Computed values

formula  functional  remark  standard deviation over sites of the lowest single-hop barrier (charge +1, Cl moves to another place) [eV]
chlorine-on-oxygen substitutional defect in InGaZnO₄ (amorphous)  HISS  a learned potential made the glass; not checked against measurements; a lower hop is often missed; one hop doesn't show how mobile it is  0.85